Simulation summary

Compound	Functional	Remark	Result
substitutional nitrogen on the sulfur sublattice of an unsupported 2H-WS2 monolayer at 4% tensile biaxial strain	dielectric-dependent range-separated hybrid r2SCAN	-	equilibrium charge state at midgap 0.00 e; most positive stable charge state 1 e; q_min (stable charge states) -1 e
Hf on Mo's site in free-standing monolayer 2H-MoS2	HSE06	-	equilibrium charge state at midgap -1 e; most positive stable charge state 0.00 e; q_min (stable charge states) -2 e
single Co atom adsorbed on a suspended 2H-WSe2 monolayer	dielectric-dependent range-separated hybrid r2SCAN	a charge is only barely stable	equilibrium charge state at midgap 1 e; most positive stable charge state 1 e; q_min (stable charge states) -1 e
Ga_B defect in a freestanding h-BN monolayer	r2SCAN+rVV10	-	equilibrium charge state at midgap 0.00 e
Pd on Te's site in free-standing monolayer 2H-MoTe2	r2SCAN+rVV10	-	equilibrium charge state at midgap 0.00 e